First-principles data

FeMoO3 (C2/m, monoclinic) / r2SCANh / cell volume per atom 11.3 Å³/atom
Ge3S5 (P21, monoclinic) / r2SCAN+rVV10 / cell volume per atom 23.6 Å³/atom